Ti5IrPt4 in P4/mmm, #123, 193Ir Mössbauer spectrum | DFT (r2SCAN) | Ir Mössbauer ΔE_Q: 1.83 mm/s | principal EFG component V_zz at the Ir site: 11.9 ×10²¹ V/m² | quadrupole asymmetry parameter for iridium: 0.00
GaN, manganese-on-gallium substitution, growth conditions giving the lowest defect formation energy | r2SCAN with HSE06 band edges | energy of formation for net charge +2 with the electron chemical potential at the VBM: -0.83 eV | energy of formation for net charge +1 with the electron chemical potential at the VBM: 0.12 eV